When CdCu2GeTe3S [Cm, monoclinic] is calculated with GW (G0W0 from HSE06), the calculated E_gap is 1.02 eV. We ran r2SCAN on PtSr [P6_3/mmc, hexagonal] and found that its electric field gradient Vzz at Pt is -37.7 ×10²¹ V/m² and its EFG asymmetry parameter η at the Pt site is 0.00. We ran r²SCAN with HSE06 band edges on Bi on InAlAs2(001) (remark: this method failed a lab check: a barrier's change between two contacts on one III–V crystal; this method failed a lab check: a barrier's change between two nitrides or other such compounds on Si or Ge) and found that its n-type Schottky barrier height is 0.56 eV and its p-type Schottky barrier height is 0.80 eV. We ran r2SCAN on wurtzite beryllium telluride [P6_3mc, hexagonal] (remark: signs depend on the cell's orientation) and found that its linear electro-optic coefficient r33 is -0.27 pm/V, its linear electro-optic coefficient r13 is -0.07 pm/V and its linear electro-optic coefficient r51 is -0.07 pm/V. When TaVSb4 [Cm] is calculated with r2SCAN (remark: The state that began with all its spins parallel has lost its moments, and lies 0.41 meV per spin above this order in r2SCAN, which is far less than parallel spins do in the model. So its spins don't follow the model, and none of these values can be relied on), the Curie–Weiss temperature is -141 K. We ran r2SCAN on the 197Au Mössbauer parameters of AuPtSc2 [Pmc2_1, orthorhombic] and found that its Mössbauer quadrupole splitting of gold is -2.36 mm/s, its electric field gradient Vzz at Au is -20.0 ×10²¹ V/m² and its EFG asymmetry parameter η at the Au site is 0.86. We ran r²SCAN with HSE06's shift on amorphous As8Se65Te27 and found that its calculated Eg (Tauc) is 1.246 eV and its n (λ = 1550 nm) is 3.043. When VFeCu [Cmcm] is calculated with r²SCAN + spin-orbit coupling, the magnetic anisotropy constant K is 0.034 MJ/m³ and the magnetocrystalline energy is 0.0040 meV per magnetic atom.